{"compound": "La3SbAsO", "space_group": "P21/m", "method": "r²SCAN+rVV10", "La 5d electron count per atom (filled states)": 1.8, "occupied La 5d band centre relative to EF [eV]": -2.98, "La 4f electron count per atom (filled states)": 0.2, "occupied La 4f band centre relative to EF [eV]": -2.81, "Sb 5s electron count per atom (filled states)": 1.5, "occupied Sb 5s band centre relative to EF [eV]": -9.09}